Compound  Space group  Functional  Net moment [μB/atom]
Mg3VO4  P2/c, #13  r2SCAN+U  0.00